Computed values

formula & space group & case & functional & remark & result \\
\hline
Ga2B5N6P & No. 160 & - & DFT (r2SCAN) & - & volume 8.3 Å^3/atom \\
Cd3HgO4 & No. 47 & - & DFT (PBEsol) & - & volume 13.2 Å^3/atom \\
Pt2TaScCa & No. 119 & - & PET-MAD-S 1.6 (machine-learned potential) & - & elastic constant C44 36.67 GPa; ν_VRH 0.335; polycrystalline P-wave velocity 3.988 km/s; polycrystalline transverse sound velocity 1.987 km/s; Debye temperature ΘD from the average sound velocity 238.4 K \\
Al5Cu & No. 12 & - & hybrid DFT (HSE06) & doubtful: it includes the strain energy of another functional's geometry & E_f -0.03 eV atom⁻¹ \\
GaCuY2 & No. 225 & - & DFT (r2SCAN) & - & E_f -0.48 eV atom⁻¹ \\
AuRb3CsICl2 & No. 6 & - & DFT (PBEsol) & - & compression modulus 13 GPa \\
CdZn3SSe2Te & No. 1 & +1.6% strain along the [001] axis, no transverse cell relaxation & DFT (PBEsol) & - & E_strained − E_unstrained 1.838 meV per atom; stress along the uniaxial loading direction (positive for tension) 1.512 GPa \\
Hf2AgCu & P4mm & - & DFT (r2SCAN) & - & volume 18.0 Å^3/atom \\
Ti3Rh5 & P4/mmm & - & DFT (PBEsol) & - & lowest optical phonon frequency at Γ (imaginary shown as negative) 60.64 cm-1 \\
AlPS3Se & No. 1 & - & DFT (r2SCAN) & without LO-TO splitting & top zone-centre optical mode 539 cm-1 \\
Cd5SSe4 & No. 160 & - & DD-RSH-CAM & - & theoretical energy band gap 1.90 eV \\
CuInTe2 & R3m & - & hybrid DFT (HSE06) & doubtful: it includes the strain energy of another functional's geometry & E − E(I-42d) 53.61 meV per atom \\
Ga2PAs & No. 26 & - & DFT (r2SCAN) & - & highest Γ-point phonon frequency of the simulation cell 366.0 cm-1 \\
Au3Ni & No. 123 & (001) biaxial strain, ε = -3% & r2SCAN+rVV10 & - & electronic density of states near the Fermi level (within about 0.2 eV) 0.574 states/eV per atom; mean magnitude of the group velocity on the Fermi surface 5.431 10⁵ m/s; E_strained − E_unstrained 6.142 meV per atom; mean biaxial stress (tension positive) -1.912 GPa \\
ZrHf2SeTe5 & No. 156 & at 2 GPa & optB88-vdW & - & volume 28.9 Å^3/atom \\
Cd2GeSe4 & No. 121 & (001) biaxial strain, ε = +2.4% & MACE-MPA-0 (machine-learned potential) & - & volume 30.5 Å^3/atom \\
InIrY2 & No. 123 & - & PET-OMAD-S (machine-learned potential) & - & G_VRH 30.65 GPa; E_Hill 81.29 GPa; elastic constant C11 107.6 GPa; elastic constant C12 56.66 GPa; elastic constant C13 69.56 GPa; elastic constant C33 95.65 GPa \\
ZnNiYSi2 & No. 119 & - & DFT (PBEsol) & - & E_f -0.72 eV atom⁻¹ \\
ZnNbTa & No. 129 & - & hybrid DFT (HSE06) & - & electronic density of states near the Fermi level (within about 0.2 eV) 0.789 states/eV per atom \\
NiPtAl2 & I-4m2 & - & hybrid DFT (HSE06) & - & volume 13.2 Å^3/atom \\
TaNbS3Te & No. 156 & - & HSE06+D3(BJ) & - & lowest optical phonon frequency at Γ (imaginary shown as negative) 14.31 cm-1 \\
Cr2Ge2STe3 & R3m & - & DFT-LDA & - & net magnetic moment μ 1.00 Bohr magnetons per atom \\
Ga3In3Y2P8 & No. 156 & - & DFT (r2SCAN) & - & theoretical energy band gap 0.84 eV \\
GaMoNbTi & No. 99 & - & DFT (PBEsol) & - & volume 15.8 Å^3/atom \\